DFT results

When a Zn atom (bonded to 3 O; to 4 O without the defect; 2.37 Å from the defect) at an O vacancy (charge 0; the missing O was bonded to 1 In and 3 Zn; nearest metals Zn at 1.5 Å, Zn at 2.0 Å, Zn at 2.4 Å, In at 2.5 Å and Zn at 3.1 Å) in amorphous indium-zinc oxide (1:5 In:Zn) is calculated with r²SCAN (remark: such values missed their lab check; a learned potential made the glass), the C_Q (e²qQ/h) of ⁶⁷Zn is 38.8 MHz and the electric-field-gradient (EFG) asymmetry η is 0.46. We ran HSE06 on r²SCAN geometries on a Zn atom (bonded to 4 O; 2.01 Å from the defect) at an O vacancy (charge +2; the missing O was bonded to 4 Zn; nearest metals Zn at 2.0 Å, Zn at 2.1 Å, Zn at 2.3 Å, Zn at 2.5 Å and Zn at 3.5 Å) in amorphous In-Zn oxide (In:Zn = 1:2) (remark: such values missed their lab check; a learned potential made the glass; includes a lasting rearrangement of the glass) and found that its C_Q (e²qQ/h) of ⁶⁷Zn is 26.1 MHz.